gaseous BCl2(NH3), name: amminedichloroboron by ωB97M-V//ωB97X-D3(BJ) => change in the cation's energy on relaxing from the neutral's geometry -1.26 eV
pristine RuAl(110), Br atom (bonded to H, and to Ru of the surface) of intact adsorbed HBr, coverage 1.00 per nm² by RPBE ΔSCF on r2SCAN+rVV10 geometries (remark: not checked against measurements; at best metastable, as a reacted form is lower) => core-level Br 3d5/2 binding-energy shift (relative to Br bonded to H in gaseous HBr, after adding the adsorbate-free surface's work function) -2.07 eV
polar Pca2₁ phase of ZrO2 with 3.12 cat.% Nb and N on 1.56% of anion sites, stress-free, one quasi-random Zr31NbO63N cell, uniform polarization reversal through the tetragonal structure by r2SCAN+rVV10 (remark: this method missed its lab check; real films switch at far lower fields) => intrinsic coercive field from the path's steepest slope (forward) 10.0 MV/cm, intrinsic coercive field from the path's steepest slope (backward) 10.6 MV/cm
non-crystalline In–Ga–Zn oxide with [In]:[Ga]:[Zn] = 1:3:2, Ga atom (neighbours O at 1.80, 1.82, 1.86 and 2.00 Å; nearest metal Ga at 3.02 Å; 2.46 Å from the defect) at interstitial H (charge +1; as a hydroxyl; nearest metals Ga at 2.5 Å, Ga at 2.6 Å, In at 2.9 Å, In at 3.3 Å and Zn at 3.5 Å) by HSE06 on r2SCAN geometries (remark: such values missed their lab check; a learned potential made the glass) => quadrupole coupling C_Q of ⁷¹Ga 36.7 MHz, field-gradient asymmetry η 0.69